Computed values

With HSE06, we obtain for La2Cr2O3S2 in I4/mmm (remark: not the ground state; doubtful) a theoretical bandgap of 1.15 eV. Calculations on tetragonal NaIn₃P₂Se₂ in P4̄m2 with DD-r2SCANH yield a theoretical bandgap of 1.93 eV. Calculations on cubic ScHfIrPd in F4̄3m with PBEsol yield a theoretical bandgap of 0.00 eV. With HISS, we obtain for tetragonal MgYScAu₂ in I4̄m2 a theoretical bandgap of 0.00 eV. Calculations on SrGeSO6 in P312 with PBEsol+D3(BJ) yield a theoretical bandgap of 3.80 eV. Calculations on rhombohedral MgGa₂ in R32 with r²SCAN yield a theoretical bandgap of 0.00 eV. With LDA, we obtain for monoclinic K₂NaInI₄ in P2/m (+1.5% axial strain in the [010] direction) a theoretical bandgap of 2.54 eV. With PBEsol+SOC, we obtain for tetragonal FePt₃ in P4/mmm a theoretical bandgap of 0.00 eV. Calculations on monoclinic IrRhPt₁₀ in C2/m (+1.5% (001) biaxial strain) with HSE06 yield a theoretical bandgap of 0.00 eV. With HSE06, we obtain for WFe5 in P-62m (on the lattice of WNi5) a theoretical bandgap of 0.00 eV. Calculations on triclinic SrCu₂GeS₃Se in P1 with r²SCAN yield a theoretical bandgap of 1.19 eV. With r2SCANh, we obtain for tetragonal ordered Mg₀.₅Cd₀.₂₅Zn₀.₂₅Se in P4̄m2 (+1% (110) biaxial strain) a theoretical bandgap of 2.70 eV. With r2SCAN-L, we obtain for orthorhombic ordered BeTe₀.₂₅Se₀.₇₅ in Amm2 a theoretical bandgap of 2.66 eV. Calculations on monoclinic ordered BeZn₀.₅Cd₀.₅S₂ in Pc (lattice fixed to that of Be₂ZnCdSe₄) with WC yield a theoretical bandgap of 2.17 eV. Calculations on tetragonal Sr₂GeAl₇ in P4̄m2 with HSE06 yield a theoretical bandgap of 0.00 eV. Calculations on tetragonal CsNaSe in P4/nmm with HISS yield a theoretical bandgap of 3.40 eV.